r2SCAN with half a core hole predicts that an O atom (neighbours Ga at 1.90 Å (which has 4 O), Ga at 1.90 Å (4 O), Ga at 1.98 Å (4 O)) in amorphous InGaZnO4 cooled from the melt at 3 K/ps (defect-free quenched configuration #3, spectral broadening 1 eV, measured ZnO peak used as the energy calibration standard) (remark: such values missed their lab check; a learned potential made the glass) has an O K-edge XANES onset energy at σ = 0.25 Mb of 532.78 eV, a centre of gravity of the oxygen K-edge X-ray absorption spectrum over 528–548 eV of 538.95 eV, an O K-edge XANES peak energy (peak 1 of 2) of 537.6 eV and an E_peak (O K-edge XAS, 2nd of 2 peaks) of 539.5 eV.
LAK with a full core hole on r2SCAN geometries gives an O atom (neighbours Ga at 1.90 Å (which has 4 O), In at 2.09 Å (5 O), In at 2.29 Å (6 O), In at 2.29 Å (4 O); 2.69 Å from the defect) at an O vacancy (charge 0; the missing O was bonded to 3 In; nearest metals In at 2.0 Å, In at 2.1 Å, In at 2.3 Å, In at 2.9 Å and Zn at 3.2 Å) in amorphous In-Ga-Zn-O (In:Ga:Zn = 10:1:1) (broadening = 1 eV, energy calibrated to expt. ZnO peak) (remark: such values missed their lab check; a learned potential made the glass; it may ionize in a larger cell) an O K-edge XANES onset energy at σ = 0.25 Mb of 531.50 eV, a centre of gravity of the oxygen K-edge X-ray absorption spectrum over 528–548 eV of 538.25 eV, an O K-edge XANES peak energy (peak 1 of 3) of 532.5 eV, an E_peak (O K-edge XAS, 2nd of 3 peaks) of 534.2 eV and an O K-edge absorption peak energy (3rd of 3 peaks) of 537.1 eV.
r2SCAN with a full core hole gives an O atom (of a hydroxyl; neighbours In at 2.17 Å (which has 6 O), In at 2.24 Å (6 O), In at 2.28 Å (6 O); H at 0.988 Å; 0.99 Å from the defect) at interstitial H (charge +1; as a hydroxyl; nearest metals In at 2.3 Å, Ga at 2.6 Å, In at 2.6 Å, In at 2.7 Å and Ga at 2.9 Å) in amorphous In-Ga-Zn-O (In:Ga:Zn = 2:2:1) (broadening = 1 eV, energy calibrated to expt. ZnO peak) (remark: such values missed their lab check; a learned potential made the glass) an O K-edge XANES onset energy at σ = 0.25 Mb of 533.27 eV, a centre of gravity of the oxygen K-edge X-ray absorption spectrum over 528–548 eV of 539.34 eV, an O K-edge XANES peak energy (peak 1 of 2) of 535.1 eV and an E_peak (O K-edge XAS, 2nd of 2 peaks) of 539.6 eV.
r2SCAN with half a core hole gives an O atom (neighbours Ga at 1.87 Å (which has 4 O), Ga at 1.91 Å (4 O), Ga at 1.94 Å (4 O); 2.06 Å from the defect) at an O vacancy (charge +2; the missing O was bonded to 3 Ga; nearest metals Ga at 1.9 Å, Ga at 2.0 Å, Ga at 2.1 Å, Ga at 2.7 Å and Ga at 2.9 Å) in amorphous Ga2O3 (broadening = 1 eV, energy calibrated to expt. ZnO peak) (remark: such values missed their lab check; a learned potential made the glass) an O K-edge XANES onset energy at σ = 0.25 Mb of 532.89 eV, a centre of gravity of the oxygen K-edge X-ray absorption spectrum over 528–548 eV of 539.11 eV, an O K-edge XANES peak energy (peak 1 of 3) of 535.0 eV, an E_peak (O K-edge XAS, 2nd of 3 peaks) of 537.5 eV and an O K-edge absorption peak energy (3rd of 3 peaks) of 547.1 eV.
r2SCAN with a full core hole gives an O atom (neighbours Zn at 2.00 Å (which has 4 O), Zn at 2.05 Å (4 O), In at 2.06 Å (5 O), Zn at 2.11 Å (4 O)) in amorphous In-Ga-Zn-O (In:Ga:Zn = 2:1:1) (defect-free quenched configuration #3, spectral broadening 1 eV, measured ZnO peak used as the energy calibration standard) (remark: such values missed their lab check; a learned potential made the glass) an O K-edge XANES onset energy at σ = 0.25 Mb of 531.35 eV, a centre of gravity of the oxygen K-edge X-ray absorption spectrum over 528–548 eV of 538.21 eV and an O K-edge XAS peak position (only peak) of 535.1 eV.
LAK with a full core hole on r2SCAN geometries gives an O atom (neighbours Ga at 1.84 Å (which has 5 O), Ga at 1.85 Å (4 O), In at 2.21 Å (5 O)) in amorphous In-Ga-Zn oxide (In:Ga:Zn = 1:3:2) (defect-free, quenched sample 2, rearranged to a lower form, 1 eV broadening, energy scale calibrated to ZnO's measured peak) (remark: such values missed their lab check; a learned potential made the glass) an O K-edge XANES onset energy at σ = 0.25 Mb of 531.94 eV, a centre of gravity of the oxygen K-edge X-ray absorption spectrum over 528–548 eV of 538.83 eV, an O K-edge XANES peak energy (peak 1 of 4) of 535.2 eV, an E_peak (O K-edge XAS, 2nd of 4 peaks) of 537.1 eV, an O K-edge absorption peak energy (3rd of 4 peaks) of 540.8 eV and an O K-edge XAS peak position (4th of 4 peaks) of 546.4 eV.
r2SCAN with a full core hole gives an O atom (neighbours Ga at 1.81 Å (which has 4 O), Zn at 1.92 Å (4 O), In at 2.23 Å (5 O); 3.45 Å from the defect) at an O vacancy (charge 0; the missing O was bonded to 2 In and 2 Zn; nearest metals In at 1.7 Å, In at 2.2 Å, Zn at 2.2 Å, Zn at 2.6 Å and In at 3.4 Å) in amorphous In-Ga-Zn oxide (In:Ga:Zn = 4:2:3) (1 eV broadening, energy scale calibrated to ZnO's measured peak) (remark: such values missed their lab check; a learned potential made the glass) an O K-edge XANES onset energy at σ = 0.25 Mb of 531.72 eV, a centre of gravity of the oxygen K-edge X-ray absorption spectrum over 528–548 eV of 538.54 eV, an O K-edge XANES peak energy (peak 1 of 2) of 535.9 eV and an E_peak (O K-edge XAS, 2nd of 2 peaks) of 542.9 eV.
r2SCAN with a full core hole predicts that an O atom (neighbours Ga at 1.85 Å (which has 5 O), In at 2.02 Å (6 O), In at 2.22 Å (6 O)) in amorphous In-Ga oxide (In:Ga = 1:1) (defect-free, quenched sample 2, 1 eV broadening, energy scale calibrated to ZnO's measured peak) (remark: such values missed their lab check; a learned potential made the glass) has an O K-edge XANES onset energy at σ = 0.25 Mb of 531.51 eV, a centre of gravity of the oxygen K-edge X-ray absorption spectrum over 528–548 eV of 538.73 eV, an O K-edge XANES peak energy (peak 1 of 5) of 532.8 eV, an E_peak (O K-edge XAS, 2nd of 5 peaks) of 534.6 eV, an O K-edge absorption peak energy (3rd of 5 peaks) of 538.9 eV and an O K-edge XAS peak position (4th of 5 peaks) of 541.5 eV.
r2SCAN with half a core hole predicts that an O atom (neighbours Zn at 1.97 Å (which has 3 O), In at 2.12 Å (5 O), In at 2.23 Å (5 O), In at 2.27 Å (6 O); 2.7 Å from the defect) at an O vacancy (charge +2; the missing O was bonded to 2 In and 2 Zn; nearest metals Zn at 2.3 Å, In at 2.5 Å, In at 2.7 Å, Zn at 3.1 Å and Zn at 3.2 Å) in amorphous In-Zn mixed oxide with a molar In-to-Zn ratio of 1:1 (broadening = 1 eV, energy calibrated to expt. ZnO peak) (remark: such values missed their lab check; a learned potential made the glass) has an O K-edge XANES onset energy at σ = 0.25 Mb of 531.39 eV, a centre of gravity of the oxygen K-edge X-ray absorption spectrum over 528–548 eV of 538.33 eV, an O K-edge XANES peak energy (peak 1 of 2) of 533.2 eV and an E_peak (O K-edge XAS, 2nd of 2 peaks) of 538.4 eV.
r2SCAN with half a core hole predicts that an O atom (neighbours Ga at 1.82 Å (which has 4 O), In at 2.06 Å (4 O), In at 2.08 Å (6 O)) in amorphous In-Ga-Zn oxide (In:Ga:Zn = 4:1:1) (defect-free, quenched sample 2, 1 eV broadening, energy scale calibrated to ZnO's measured peak) (remark: such values missed their lab check; a learned potential made the glass) has an O K-edge XANES onset energy at σ = 0.25 Mb of 532.16 eV, a centre of gravity of the oxygen K-edge X-ray absorption spectrum over 528–548 eV of 538.89 eV, an O K-edge XANES peak energy (peak 1 of 3) of 536.4 eV, an E_peak (O K-edge XAS, 2nd of 3 peaks) of 538.2 eV and an O K-edge absorption peak energy (3rd of 3 peaks) of 544.5 eV.
r2SCAN with half a core hole gives an O atom (neighbours In at 2.18 Å (which has 5 O), In at 2.26 Å (6 O), In at 2.27 Å (5 O), In at 2.31 Å (6 O)) in amorphous In-Ga oxide (In:Ga = 3:1) (defect-free, quenched sample 2, 1 eV broadening, energy scale calibrated to ZnO's measured peak) (remark: such values missed their lab check; a learned potential made the glass) an O K-edge XANES onset energy at σ = 0.25 Mb of 530.91 eV, a centre of gravity of the oxygen K-edge X-ray absorption spectrum over 528–548 eV of 538.19 eV, an O K-edge XANES peak energy (peak 1 of 3) of 532.9 eV, an E_peak (O K-edge XAS, 2nd of 3 peaks) of 537.0 eV and an O K-edge absorption peak energy (3rd of 3 peaks) of 544.0 eV.
r2SCAN with half a core hole predicts that an O atom (neighbours Ga at 1.86 Å (which has 4 O), Ga at 1.87 Å (4 O), Zn at 1.89 Å (4 O)) in amorphous In-Ga-Zn-O (In:Ga:Zn = 1:1:4) (defect-free quenched configuration #3, spectral broadening 1 eV, measured ZnO peak used as the energy calibration standard) (remark: such values missed their lab check; a learned potential made the glass) has an O K-edge XANES onset energy at σ = 0.25 Mb of 533.16 eV, a centre of gravity of the oxygen K-edge X-ray absorption spectrum over 528–548 eV of 539.21 eV, an O K-edge XANES peak energy (peak 1 of 2) of 537.2 eV and an E_peak (O K-edge XAS, 2nd of 2 peaks) of 545.7 eV.
r2SCAN with half a core hole gives an O atom (neighbours Ga at 1.87 Å (which has 4 O), Zn at 1.96 Å (4 O), In at 2.17 Å (6 O), Zn at 2.24 Å (5 O)) in amorphous In-Ga-Zn-O (In:Ga:Zn = 1:3:6) (defect-free quenched configuration #3, spectral broadening 1 eV, measured ZnO peak used as the energy calibration standard) (remark: such values missed their lab check; a learned potential made the glass) an O K-edge XANES onset energy at σ = 0.25 Mb of 532.04 eV, a centre of gravity of the oxygen K-edge X-ray absorption spectrum over 528–548 eV of 539.04 eV, an O K-edge XANES peak energy (peak 1 of 2) of 534.7 eV and an E_peak (O K-edge XAS, 2nd of 2 peaks) of 539.1 eV.
LAK with a full core hole on r2SCAN geometries predicts that an O atom (neighbours Zn at 1.94 Å (which has 4 O), In at 2.01 Å (5 O), In at 2.10 Å (6 O), Zn at 2.19 Å (4 O); 2.2 Å from the defect) at an O vacancy (charge +2; the missing O was bonded to 2 In, 1 Ga and 1 Zn; nearest metals Zn at 2.1 Å, In at 2.4 Å, Ga at 2.5 Å, In at 2.7 Å and Zn at 3.3 Å) in amorphous In-Ga-Zn oxide (In:Ga:Zn = 3:1:1) (1 eV broadening, energy scale calibrated to ZnO's measured peak) (remark: such values missed their lab check; a learned potential made the glass; includes a lasting rearrangement of the glass) has an O K-edge XANES onset energy at σ = 0.25 Mb of 531.65 eV, a centre of gravity of the oxygen K-edge X-ray absorption spectrum over 528–548 eV of 538.64 eV, an O K-edge XANES peak energy (peak 1 of 4) of 533.6 eV, an E_peak (O K-edge XAS, 2nd of 4 peaks) of 536.0 eV, an O K-edge absorption peak energy (3rd of 4 peaks) of 540.4 eV and an O K-edge XAS peak position (4th of 4 peaks) of 545.1 eV.
LAK with a full core hole on r2SCAN geometries predicts that an O atom (neighbours In at 2.10 Å (which has 5 O), In at 2.17 Å (5 O), In at 2.27 Å (5 O), In at 2.39 Å (6 O); 2.72 Å from the defect) at an O vacancy (charge 0; the missing O was bonded to 4 In; nearest metals In at 2.0 Å, In at 2.0 Å, In at 2.4 Å, In at 2.7 Å and In at 4.0 Å) in amorphous In2O3 (broadening = 1 eV, energy calibrated to expt. ZnO peak) (remark: such values missed their lab check; a learned potential made the glass; it may ionize in a larger cell) has an O K-edge XANES onset energy at σ = 0.25 Mb of 531.34 eV, a centre of gravity of the oxygen K-edge X-ray absorption spectrum over 528–548 eV of 537.96 eV, an O K-edge XANES peak energy (peak 1 of 3) of 533.4 eV, an E_peak (O K-edge XAS, 2nd of 3 peaks) of 538.0 eV and an O K-edge absorption peak energy (3rd of 3 peaks) of 544.8 eV.
LAK with a full core hole on r2SCAN geometries predicts that an O atom (neighbours Zn at 1.92 Å (which has 4 O), Zn at 1.99 Å (4 O), Zn at 2.13 Å (5 O), In at 2.18 Å (6 O)) in amorphous In-Ga-Zn-O (In:Ga:Zn = 5:1:6) (defect-free quenched configuration #2, spectral broadening 1 eV, measured ZnO peak used as the energy calibration standard) (remark: such values missed their lab check; a learned potential made the glass) has an O K-edge XANES onset energy at σ = 0.25 Mb of 531.76 eV, a centre of gravity of the oxygen K-edge X-ray absorption spectrum over 528–548 eV of 538.52 eV, an O K-edge XANES peak energy (peak 1 of 3) of 533.9 eV, an E_peak (O K-edge XAS, 2nd of 3 peaks) of 537.4 eV and an O K-edge absorption peak energy (3rd of 3 peaks) of 540.3 eV.
r2SCAN with a full core hole gives an O atom (neighbours Ga at 1.86 Å (which has 5 O), Zn at 1.91 Å (4 O), In at 2.06 Å (5 O); 2.53 Å from the defect) at an O vacancy (charge +2; the missing O was bonded to 1 In and 2 Ga; nearest metals In at 1.8 Å, Ga at 1.9 Å, Ga at 2.2 Å, Ga at 3.5 Å and Zn at 3.7 Å) in amorphous In-Ga-Zn-O (In:Ga:Zn = 1:2:1) (broadening = 1 eV, energy calibrated to expt. ZnO peak) (remark: such values missed their lab check; a learned potential made the glass; includes a lasting rearrangement of the glass) an O K-edge XANES onset energy at σ = 0.25 Mb of 531.54 eV, a centre of gravity of the oxygen K-edge X-ray absorption spectrum over 528–548 eV of 538.94 eV, an O K-edge XANES peak energy (peak 1 of 5) of 534.6 eV, an E_peak (O K-edge XAS, 2nd of 5 peaks) of 537.0 eV, an O K-edge absorption peak energy (3rd of 5 peaks) of 538.4 eV and an O K-edge XAS peak position (4th of 5 peaks) of 541.3 eV.
r2SCAN with half a core hole predicts that the O atom (of those within 4 Å) whose 1s level changes most at an O vacancy (charge 0) in amorphous In-Zn mixed oxide with a molar In-to-Zn ratio of 1:3 (remark: such values missed their lab check; a learned potential made the glass; most sites may ionize in a larger cell; some sites aren't minima in HSE06; some sites include a lasting rearrangement of the glass) has an average K-edge X-ray absorption threshold of the 3 oxygen sites bound to 4 Zn, taken where the cross section reaches 0.25 Mb with 1 eV broadening and calibration against the measured peak of ZnO of 531.82 eV, an O K-edge XAS centroid (528–548 eV, 1 eV broadening, calibrated to the measured ZnO peak, averaged over 16 sites) of 538.53 eV, an O K-edge NEXAFS centroid position over 528–548 eV, lowest among 16 sites, after broadening by 1 eV and aligning to the peak measured for ZnO of 537.94 eV, a highest O K-edge XAS centroid among 16 sites (528–548 eV window, 1 eV broadening, aligned to the experimental peak of ZnO) of 539.10 eV, a dispersion (1 s.d.) of oxygen K-edge X-ray absorption centroids across 16 sites of 0.35 eV and a mean O K-edge absorption centroid energy of the 3 O atoms bonded to 3 In and 1 Zn (window 528–548 eV, broadening 1 eV, energy scale calibrated to the measured peak of ZnO) of 538.21 eV.
r2SCAN with half a core hole predicts that an O atom (neighbours Zn at 1.96 Å (which has 4 O), Zn at 2.09 Å (5 O), In at 2.16 Å (6 O), In at 2.18 Å (6 O)) in amorphous In-Ga-Zn-O (In:Ga:Zn = 5:1:3) (defect-free quenched configuration #1, spectral broadening 1 eV, measured ZnO peak used as the energy calibration standard) (remark: such values missed their lab check; a learned potential made the glass) has an O K-edge XANES onset energy at σ = 0.25 Mb of 531.76 eV, a centre of gravity of the oxygen K-edge X-ray absorption spectrum over 528–548 eV of 538.46 eV, an O K-edge XANES peak energy (peak 1 of 2) of 533.7 eV and an E_peak (O K-edge XAS, 2nd of 2 peaks) of 538.4 eV.
r2SCAN with a full core hole gives an O atom (of a hydroxyl; neighbours In at 2.16 Å (which has 6 O), In at 2.31 Å (6 O); H at 0.969 Å; 0.97 Å from the defect) at interstitial H (charge +1; as a hydroxyl; nearest metals In at 2.6 Å, In at 2.7 Å, Zn at 2.7 Å, Zn at 2.8 Å and Zn at 3.0 Å) in amorphous In-Ga-Zn-O (In:Ga:Zn = 2:1:2) (broadening = 1 eV, energy calibrated to expt. ZnO peak) (remark: such values missed their lab check; a learned potential made the glass) an O K-edge XANES onset energy at σ = 0.25 Mb of 532.85 eV, a centre of gravity of the oxygen K-edge X-ray absorption spectrum over 528–548 eV of 539.00 eV, an O K-edge XANES peak energy (peak 1 of 3) of 534.9 eV, an E_peak (O K-edge XAS, 2nd of 3 peaks) of 538.0 eV and an O K-edge absorption peak energy (3rd of 3 peaks) of 542.4 eV.